Calculated properties

Task: estimate the PBEsol, with the gap widened to HSE06's result for monoclinic Sr3Si2As4 [C2/c] (carriers: electrons).
Answer: ε∞ (scissor-corrected to the HSE06 gap) 8.7 and static dielectric constant with the band gap corrected to the HSE06 value 15.7